{"formula": "double perovskite Ca2FeOsO6", "sg": "P21/c", "xc": "r²SCAN+U", "elastic constant (C11) [GPa]": 271, "elastic constant (C12) [GPa]": 139, "elastic constant (C13) [GPa]": 116, "elastic constant (C22) [GPa]": 290, "elastic constant (C23) [GPa]": 122, "elastic constant (C33) [GPa]": 300}
{"formula": "Al₄Ca₂Pd₃Zn", "sg": "P4̄m2", "xc": "r²SCAN", "elastic constant (C11) [GPa]": 114, "elastic constant (C12) [GPa]": 58.2, "elastic constant (C13) [GPa]": 83.3, "elastic constant (C33) [GPa]": 109, "elastic constant (C44) [GPa]": 21.7, "elastic constant (C66) [GPa]": 20.0}
{"formula": "FLaO₄W", "sg": "C2/m", "xc": "r²SCAN", "elastic constant (C46) [GPa]": -0.2}
{"formula": "B₂Ba₂ClO₆Y", "sg": "P2₁/m", "xc": "r²SCAN", "elastic constant (C11) [GPa]": 176, "elastic constant (C12) [GPa]": 43.9, "elastic constant (C13) [GPa]": 54.3, "elastic constant (C22) [GPa]": 157, "elastic constant (C23) [GPa]": 56.5, "elastic constant (C33) [GPa]": 85.2}